Q: What does r²SCAN give for Hf2Si (space group I4/mcm)?
A: The ΔEf is -0.79 eV/atom.
Experimentally, it has a formation enthalpy of -190 kJ/mol (298 K).

Q: What does r²SCAN+rVV10 give for trigonal HgB2C8N8 (space group P-3m1) (0.5 GPa) (remark: doubtful)?
A: The hole effective mass (harmonic mean over directions) is 3.764 mₑ.

Q: What does TASK give for trigonal ZnPb3SeTe3 (space group P3m1)?
A: The conduction-band effective mass is 0.51 mₑ.

Q: What does SevenNet-0 (machine-learned potential) give for monoclinic SnCa2Ba4GeTe8 (space group C2/m)?
A: The V/N is 37.5 Å^3/atom.

Q: What does mBEEF give for chalcopyrite CdSnAs2 (space group I-42d) (+3% biaxial strain in the (001) plane, other dimensions held)?
A: The strain energy per atom is 15.50 meV atom⁻¹ and the ⟨σ∥⟩ (tension positive) is 2.970 GPa.

Task: estimate the HSE result for rhombohedral ZnMo2C (space group R-3m) (lattice parameters set to Cr2ZnC values).
Answer: near-Fermi-level density of states (DOS, window half-width ≈ 0.2 eV) 0.458 states/eV per atom and mean Fermi velocity ⟨vF⟩ 5.374 10⁵ m/s

Task: estimate the HSE result for tetragonal LiPt3Sr2Sb4 (space group P-4m2).
Answer: near-Fermi-level density of states (DOS, window half-width ≈ 0.2 eV) 0.308 states/eV per atom

Q: What does GGA-PBEsol give for hexagonal Co6TiGe6 (space group P6/mmm)?
A: The V/N is 12.5 Å^3/atom.

Q: What does r²SCAN give for cubic Cd3SbCl3 (space group Pm-3m)?
A: The Poisson's ratio νH in the Hill approximation is 0.311, the polycrystalline P-wave velocity is 3.971 km/s, the polycrystalline transverse sound velocity is 2.078 km/s and the ΘD (elastic) is 233.1 K.

Task: estimate the DFT-LDA result for Pb3Sn3S4Se2 (space group P3m1) (-3% uniaxial strain along [11-20], other dimensions held) (remark: doubtful: the gap is so narrow that the bands may be crossed or inverted).
Answer: calculated band gap Eg 0.14 eV

Q: What does GGA-PBEsol give for tetragonal Mg5Hg2S7 (space group I-4m2)?
A: The conduction-band effective mass is 0.25 mₑ.

Q: What does HSE give for Ba5P2OSe (space group P4/mmm)?
A: The V/N is 33.6 Å^3/atom.

Task: estimate the r²SCAN result for rhombohedral AgPd2CoMg4 (space group R-3m) (remark: not the ground state).
Answer: power reflection coefficient at 589 nm 74.06 %, real part of the complex refractive index at 589 nm 1.199, 589 nm extinction coefficient 3.696, real part of the complex refractive index at 193 nm 0.924 and 193 nm extinction coefficient 1.403

Task: estimate the rev-vdW-DF2 result for orthorhombic Br3F (space group Cmc21).
Answer: calculated direct band gap 1.493 eV

Task: estimate the MACE-MPA-0 (machine-learned potential) result for monoclinic NiCoCr6V2Nb2 (space group P2/m).
Answer: frequency of the lowest Γ-point optical mode (negative values denote imaginary frequencies) 81.16 cm^-1

Q: What does GGA-PBEsol give for tetragonal SnNiPd (space group P4/nmm)?
A: The calculated band gap Eg is 0.00 eV.

Q: What does GFN1-xTB (tight binding) give for trigonal In2PAs (space group P-3m1) (P-3m1-ordered, unlike-pair fraction 12%) (remark: doubtful: it relaxed to a cell whose proportions differ from the given one's by over 8%)?
A: The V/N is 19.8 Å^3/atom.

Q: What does DFT-LDA give for Hf2S (space group P63/mmc)?
A: The V/N is 18.2 Å^3/atom.

Q: What does GGA-PBEsol give for LaLuO3 (space group P3m1) (-0.75% uniaxial strain along [11-20]) (remark: without LO-TO splitting)?
A: The highest Γ-point phonon frequency is 516 cm^-1.

Task: estimate the optB86b-vdW result for orthorhombic In2Pu (space group Cmmm) (biaxially strained by +1.5% in the (100) plane) (remark: not the ground state).
Answer: magnetic moment per atom 0.00 Bohr magnetons per atom

Q: What does optB88-vdW give for C4Cl6Ge2O4Ru (space group P21/c) (at 3 GPa)?
A: The calculated direct band gap is 2.992 eV.

Task: estimate the SevenNet-0 (machine-learned potential) result for trigonal BiCaPO6 (space group P312).
Answer: frequency of the lowest Γ-point optical mode (negative values denote imaginary frequencies) 91.09 cm^-1

Q: What does r²SCAN give for tetragonal Nb3Si2 (space group P4/mbm)?
A: The a is 6.726 Å, the c-axis lattice parameter is 3.503 Å, the density is 7.018 g cm⁻³, the average nearest-neighbour interatomic distance is 2.534 Å, the shortest Nb nearest-neighbour distance is 2.592 Å and the longest Nb–neighbour distance in the first coordination sphere is 2.685 Å.

Q: What does r²SCAN give for MgHfNbC (space group P2/m)?
A: The near-Fermi-level density of states (DOS, window half-width ≈ 0.2 eV) is 0.605 states/eV per atom, the modulus of rigidity (Hill average) is 64.54 GPa, the E_VRH is 162.0 GPa, the Poisson's ratio νH in the Hill approximation is 0.255, the polycrystalline P-wave velocity is 5.104 km/s and the polycrystalline transverse sound velocity is 2.928 km/s.